1. strontium stannate (Imma, #74), shear strain of +0.75% between the [010] and [100] directions: HSE06 hybrid DFT calculated band gap 3.47 eV; vs experiment: unstrained SrSnO3 (Pnma): band gap 4.0 eV (approximate value)
2. omega-iron: r²SCAN+rVV10 DOS within ~0.2 eV of E<sub>F</sub> 0.649 states/eV per atom, Fermi-surface average of v<sub>F</sub> 4.552 10⁵ m/s, spin polarisation near the Fermi level -59.70 %, largest local spin magnetic moment μ<sub>spin</sub> 2.949 μ_B; vs experiment: Fe (fcc, Fm-3m): ordered moment 0.7 μB (for Fe, metastable fcc phase)
3. WMoSi2 (P4mm): PET-OMAD-S (machine-learned potential) volume 13.8 A^3/atom
4. RhIrCaO<sub>6</sub> (P312, #149), in the unit cell of BaIrRhO<sub>6</sub>: DFT (PBEsol) DOS within ~0.2 eV of E<sub>F</sub> 0.688 states/eV per atom, spin polarisation near the Fermi level 64.57 %, largest local spin magnetic moment μ<sub>spin</sub> 0.650 μ_B
5. ZnAgLaAs<sub>2</sub> (P3m1, #156): PET-MAD-S 1.6 (machine-learned potential) enthalpy of formation -0.81 eV atom⁻¹
6. Zn<sub>2</sub>NiHf (F-43m, #216): r2SCAN meta-GGA (remark: without LO-TO splitting) ω<sub>max</sub>(Γ) 209 cm^-1
7. In2SnS5 (P1): DFT (PBEsol) average electronic part of the relative permittivity 5.946, polarization-averaged long-wavelength refractive index 2.438
8. HgCd3STe3 (R3m): DFT (PBEsol) enthalpy of formation -0.35 eV atom⁻¹
9. Tl<sub>2</sub>SiSe<sub>3</sub> (P-1, #2): HSE06 hybrid DFT volume 31.4 A^3/atom
10. Ta<sub>2</sub>TiHfGe<sub>2</sub> (P4mm, #99): DFT-LDA DOS within ~0.4 eV of E<sub>F</sub> 0.512 states/eV per atom
11. Hf<sub>2</sub>BiNaO<sub>6</sub> (R3, #146), +3% axial strain in the [11-20] direction: r2SCAN meta-GGA static ε<sub>r</sub> 34.4
12. Al<sub>2</sub>In<sub>4</sub>P<sub>3</sub>Sb<sub>3</sub> (P3m1, #156): MACE-MPA-0 (machine-learned potential) (remark: without LO-TO splitting) ω<sub>max</sub>(Γ) 399 cm^-1
13. SnAuAg (F-43m, #216): r2SCAN meta-GGA (remark: without LO-TO splitting) ω<sub>max</sub>(Γ) 135 cm^-1
14. Ga<sub>5</sub>AgS<sub>4</sub>Se<sub>4</sub> (P-42m, #111): HSE06 hybrid DFT calculated band gap 1.48 eV
15. Sc<sub>2</sub>MgGeO<sub>6</sub> (R3, #146), in the unit cell of MgSc<sub>2</sub>SnO<sub>6</sub>: HISS calculated minimum direct energy gap 6.530 eV
16. Hg<sub>3</sub>MgS<sub>2</sub>Se<sub>2</sub> (R3m, #160): r²SCAN+SOC (remark: doubtful: it includes the strain energy of another functional's geometry) enthalpy of formation -0.43 eV atom⁻¹